Simulation summary

crystal, space group, case, functional, result
GaMnSi, "I4/mmm, tetragonal", -, DFT-r2SCAN, density of electronic states g(E) within roughly 0.4 eV on either side of the Fermi level 0.517 states/eV per atom
Ti6ZnBi, P-6m2, "Ag substituting for Bi, 1 in 6", HISS, density of electronic states g(E) within roughly 0.4 eV on either side of the Fermi level 0.556 states/eV per atom
LaRh₄Sn₆, "I4̄2m, tetragonal", -, HSEsol, density of electronic states g(E) within roughly 0.4 eV on either side of the Fermi level 0.321 states/eV per atom
Fe4Pd5, I4/mmm, -, DFT-PBEsol, density of electronic states g(E) within roughly 0.4 eV on either side of the Fermi level 0.954 states/eV per atom; spin polarization near the Fermi level -55.62 %; maximum spin magnetic moment on a single atom 2.978 Bohr magnetons
RhAgF6, R-3, "Pb substituting for Ag, 1 in 4", DFT-r2SCAN, density of electronic states g(E) within roughly 0.4 eV on either side of the Fermi level 0.455 states/eV per atom; spin polarization near the Fermi level -79.01 %; total spin magnetic moment of the cell 7 Bohr magnetons; maximum spin magnetic moment on a single atom 0.780 Bohr magnetons
CuNiRu, "P3m1, trigonal", -, DFT-r2SCAN, density of electronic states g(E) within roughly 0.4 eV on either side of the Fermi level 1.139 states/eV per atom
RuNiCu8Al2, P3m1, "Au substituting for Ni, 1 in 4", r2SCAN+rVV10, density of electronic states g(E) within roughly 0.4 eV on either side of the Fermi level 0.497 states/eV per atom
SrAgAl6, P4/mmm, "neutral Al vacancy (5-fold site), 32-atom cell", OFR2, density of electronic states g(E) within roughly 0.4 eV on either side of the Fermi level 0.286 states/eV per atom
Bi₂FeMgO₆, "R3, rhombohedral", -, DFT-PBEsol, density of electronic states g(E) within roughly 0.4 eV on either side of the Fermi level 0.335 states/eV per atom; spin polarization near the Fermi level -98.24 %; maximum spin magnetic moment on a single atom 1.544 Bohr magnetons
Ni₂RhSc₄Zn, "R3̄m, rhombohedral", "Ag-on-Rh substitution (Ag_Rh), 1 of 4 replaced", SOGGA, density of electronic states g(E) within roughly 0.4 eV on either side of the Fermi level 0.706 states/eV per atom
TaW3SSe7, P3m1, "neutral Ta-on-W antisite (site 1 of 3), 36-atom cell", rVV10, density of electronic states g(E) within roughly 0.4 eV on either side of the Fermi level 0.317 states/eV per atom
GeSi₃VW, "Amm2, orthorhombic", "neutral vacancy on the Ge sublattice (v_Ge), 36-atom host supercell", DFT-HSE06, density of electronic states g(E) within roughly 0.4 eV on either side of the Fermi level 0.336 states/eV per atom
CoGdPb₂Si, "Fmm2, orthorhombic", -, DFT-PBEsol, density of electronic states g(E) within roughly 0.4 eV on either side of the Fermi level 1.259 states/eV per atom; spin polarization near the Fermi level -68.40 %; arithmetic mean of the Voigt and Reuss shear moduli 31.80 GPa; Hill-averaged Young's modulus 84.30 GPa; maximum spin magnetic moment on a single atom 6.929 Bohr magnetons; mixing energy relative to GdCoSi₃ and GdCoPb₃ in the I4mm structure 124.2 meV atom⁻¹
Pd₃Si₄Sr₂Zn, "C222, orthorhombic", -, r2SCAN+SOC, density of electronic states g(E) within roughly 0.4 eV on either side of the Fermi level 0.384 states/eV per atom
Sc2ZrS3, P63/mmc, -, r2SCAN+SOC, density of electronic states g(E) within roughly 0.4 eV on either side of the Fermi level 0.440 states/eV per atom
Au₂BaLaZn₂, "P3̄m1, trigonal", "Ga-on-Zn substitution (Ga_Zn), x_Ga = 25%", DFT-HSE06, density of electronic states g(E) within roughly 0.4 eV on either side of the Fermi level 0.602 states/eV per atom
Cu₄FeS₄, "I4̄2m, tetragonal", "neutral vacancy on the Fe sublattice (V_Fe), 36-atom host supercell", DFT-PBEsol, density of electronic states g(E) within roughly 0.4 eV on either side of the Fermi level 0.516 states/eV per atom; spin polarization near the Fermi level 28.97 %; total spin magnetic moment of the cell 9.691 Bohr magnetons; maximum spin magnetic moment on a single atom 2.728 Bohr magnetons
CoNiRu₂, "P6̄m2, hexagonal", -, DFT-r2SCAN, density of electronic states g(E) within roughly 0.4 eV on either side of the Fermi level 1.069 states/eV per atom; spin polarization near the Fermi level 12.79 %; maximum spin magnetic moment on a single atom 1.699 Bohr magnetons
La2Rh3GaSi4, P-4m2, "neutral Si vacancy (site 1 of 3), 30-atom cell", DFT-PBEsol, density of electronic states g(E) within roughly 0.4 eV on either side of the Fermi level 0.553 states/eV per atom
NbW6Mo, P4/mmm, "neutral Mo-on-W antisite (site 3 of 3), 32-atom cell", vdW-DF-cx, density of electronic states g(E) within roughly 0.4 eV on either side of the Fermi level 0.442 states/eV per atom
SrPd2Bi, R-3m, "neutral Pd interstitial, 32-atom cell", DFT-r2SCAN, density of electronic states g(E) within roughly 0.4 eV on either side of the Fermi level 0.427 states/eV per atom
AlGd₃O, "C222, orthorhombic", "Co-on-Al substitution (Co_Al), 1 of 6 replaced", DFT-r2SCAN, density of electronic states g(E) within roughly 0.4 eV on either side of the Fermi level 0.526 states/eV per atom; spin polarization near the Fermi level -3.64 %; total spin magnetic moment of the cell 1.417 Bohr magnetons; maximum spin magnetic moment on a single atom 7.103 Bohr magnetons
Cu₃Pt, "Pm3̄m, cubic", "Fe-on-Pt substitution (Fe_Pt), x_Fe = 11.1%", DFT-r2SCAN, density of electronic states g(E) within roughly 0.4 eV on either side of the Fermi level 0.443 states/eV per atom; spin polarization near the Fermi level -22.59 %; total spin magnetic moment of the cell 3.828 Bohr magnetons; maximum spin magnetic moment on a single atom 3.198 Bohr magnetons
Au₅Sc, "P6̄2m, hexagonal", "Cd-on-Au substitution (Cd_Au) (next to 10 Au and 2 Sc), 1 of 30 replaced", DFT-r2SCAN, density of electronic states g(E) within roughly 0.4 eV on either side of the Fermi level 0.487 states/eV per atom